Task: estimate the r2SCAN result for monoclinic (P21/c) Hf0.5Zr0.5O2 with Tm on 18.8% of the cation sites and compensating vacancies on 4.69% of the O sites (stress-free, one quasi-random Hf13Zr13Tm6O61 cell) (remark: not checked against measurements).
Answer: shortest edge of the pseudocubic cell 5.196 Å, middle edge of the pseudocubic cell 5.218 Å and longest edge of the pseudocubic cell 5.345 Å

Q: What does LDA give for HfO2 (monoclinic, P21/c) (coherent with the (011) plane of the polar phase at +2% biaxial strain, in its own most stable orientation) (remark: not checked against measurements)?
A: The shortest edge of the pseudocubic cell is 4.853 Å, the middle edge of the pseudocubic cell is 4.963 Å and the longest edge of the pseudocubic cell is 5.286 Å.

Task: estimate the r²SCAN+rVV10 result for tetragonal (P42/nmc) ZrO2:Er with Er at a cation-site fraction of 18.8% and compensating V_O at an O-site fraction of 4.69% (relaxed lattice parameters and positions (zero stress), one Zr26Er6O61 SQS, no configurational averaging) (remark: not checked against measurements; nearer to cubic than to tetragonal).
Answer: shortest edge of the pseudocubic cell 5.135 Å, middle edge of the pseudocubic cell 5.137 Å and longest edge of the pseudocubic cell 5.142 Å

Q: What does HSE06 give for tetragonal (P42/nmc) Hf0.5Zr0.5O2 with La on 6.25% of the cation sites, Ce on 3.12% of the cation sites and compensating vacancies on 1.56% of the O sites (stress-free, one quasi-random Zr15Hf14La2CeO63 cell) (remark: not checked against measurements)?
A: The shortest edge of the pseudocubic cell is 5.119 Å, the middle edge of the pseudocubic cell is 5.128 Å and the longest edge of the pseudocubic cell is 5.202 Å.

Task: estimate the LDA result for monoclinic (P21/c) Hf0.5Zr0.5O2 with S on 6.25% of the anion sites (relaxed lattice parameters and positions (zero stress), one Hf16Zr16O60S4 SQS, no configurational averaging) (remark: not checked against measurements).
Answer: shortest edge of the pseudocubic cell 5.114 Å, middle edge of the pseudocubic cell 5.164 Å and longest edge of the pseudocubic cell 5.251 Å

Q: What does r²SCAN+rVV10 give for tetragonal Hf0.5Zr0.5O2:Y,Ta (P42/nmc, 12.5% Y and 12.5% Ta relative to all cations) (relaxed lattice parameters and positions (zero stress), one Hf12Zr12Y4Ta4O64 SQS, no configurational averaging) (remark: not checked against measurements)?
A: The shortest edge of the pseudocubic cell is 5.095 Å, the middle edge of the pseudocubic cell is 5.106 Å and the longest edge of the pseudocubic cell is 5.185 Å.

Task: estimate the r²SCAN+rVV10 result for tetragonal Hf0.5Zr0.5O2:La,Ta (P42/nmc, 12.5% La and 12.5% Ta relative to all cations) (relaxed lattice parameters and positions (zero stress), one Hf12Zr12La4Ta4O64 SQS, no configurational averaging) (remark: not checked against measurements; the tetragonal cell is distorted, and is tetragonal only on average; the atoms moved further after the cell was relaxed, which leaves some stress).
Answer: shortest edge of the pseudocubic cell 5.148 Å, middle edge of the pseudocubic cell 5.159 Å and longest edge of the pseudocubic cell 5.228 Å

Task: estimate the r2SCAN result for Pbcn-phase HfO2 with B substituting 12.5% of the cations, compensated by O vacancies at 3.12% of O sites (relaxed lattice parameters and positions (zero stress), one Hf28B4O62 SQS, no configurational averaging) (remark: not checked against measurements).
Answer: shortest edge of the pseudocubic cell 4.852 Å, middle edge of the pseudocubic cell 5.172 Å and longest edge of the pseudocubic cell 5.760 Å

Q: What does r²SCAN+rVV10 give for Sc:ZrO2 in the antipolar Pbca phase, 6.25 cation% Sc, with compensating V_O on 1.56% of O sites (Zr30Sc2O63 SQS supercell, one configuration, matched to the polar phase's (111) plane at +2% biaxial strain, own lowest-energy orientation) (remark: not checked against measurements)?
A: The shortest edge of the pseudocubic cell is 5.081 Å, the middle edge of the pseudocubic cell is 5.141 Å and the longest edge of the pseudocubic cell is 5.289 Å.

Task: estimate the r²SCAN+rVV10 result for monoclinic P21/c HfO2 with 6.25% cation-site La doping and 1.56% of O sites vacant for charge compensation (relaxed lattice parameters and positions (zero stress), one Hf30La2O63 SQS, no configurational averaging) (remark: not checked against measurements).
Answer: shortest edge of the pseudocubic cell 5.111 Å, middle edge of the pseudocubic cell 5.227 Å and longest edge of the pseudocubic cell 5.268 Å

Task: estimate the r²SCAN+rVV10 result for Mn:Hf0.5Zr0.5O2 in the antipolar Pbca phase, 9.38 cation% Mn, with compensating V_O on 4.69% of O sites (relaxed lattice parameters and positions (zero stress), one Zr15Hf14Mn3O61 SQS, no configurational averaging) (remark: not checked against measurements).
Answer: shortest edge of the pseudocubic cell 5.033 Å, middle edge of the pseudocubic cell 5.092 Å and longest edge of the pseudocubic cell 5.188 Å

Task: estimate the r2SCAN result for Mn:ZrO2 in the antipolar Pbca phase, 3.12 cation% Mn, with compensating V_O on 1.56% of O sites (relaxed lattice parameters and positions (zero stress), one Zr31MnO63 SQS, no configurational averaging) (remark: not checked against measurements).
Answer: shortest edge of the pseudocubic cell 5.044 Å, middle edge of the pseudocubic cell 5.111 Å and longest edge of the pseudocubic cell 5.266 Å

Task: estimate the r²SCAN+rVV10 result for Mg:HfO2 in the antipolar Pbca phase, 3.12 cation% Mg, with compensating V_O on 1.56% of O sites (Hf31MgO63 SQS supercell, one configuration, matched to the polar phase's (001) plane at -3% biaxial strain, own lowest-energy orientation) (remark: not checked against measurements).
Answer: shortest edge of the pseudocubic cell 4.865 Å, middle edge of the pseudocubic cell 5.066 Å and longest edge of the pseudocubic cell 5.261 Å

Task: estimate the r²SCAN+rVV10 result for monoclinic P21/c Hf0.5Zr0.5O2 with 6.25% cation-site Mg doping and 3.12% of O sites vacant for charge compensation (Hf15Zr15Mg2O62 SQS supercell, one configuration, matched to the polar phase's (001) plane at +2% biaxial strain, own lowest-energy orientation) (remark: not checked against measurements).
Answer: shortest edge of the pseudocubic cell 5.123 Å, middle edge of the pseudocubic cell 5.146 Å and longest edge of the pseudocubic cell 5.324 Å

Task: estimate the LDA result for antipolar orthorhombic (Pbca) HfO2 with Ca on 3.12% of the cation sites and compensating vacancies on 1.56% of the O sites (clamped to the polar phase's (111) plane at -1% biaxial strain, in its own lowest orientation, one quasi-random Hf31CaO63 cell) (remark: not checked against measurements).
Answer: shortest edge of the pseudocubic cell 4.944 Å, middle edge of the pseudocubic cell 5.005 Å and longest edge of the pseudocubic cell 5.167 Å

Q: What does PBEsol give for monoclinic P21/c HfO2 doped with 12.5% Ce on the cation sites (Hf28Ce4O64 SQS supercell, one configuration, matched to the polar phase's (001) plane at +2% biaxial strain, own lowest-energy orientation) (remark: not checked against measurements)?
A: The shortest edge of the pseudocubic cell is 5.173 Å, the middle edge of the pseudocubic cell is 5.173 Å and the longest edge of the pseudocubic cell is 5.371 Å.